Computed values

At the HSEsol level, MgIr3 [Imm2] shows a polycrystalline transverse sound velocity of 2.929 km/s and a Θ$_D$ (elastic) of 403.8 K.

According to DFT-r2SCAN, MgCdSe2 [P-4m2] has a polycrystalline transverse sound velocity of 1.923 km/s and a Θ$_D$ (elastic) of 213.4 K.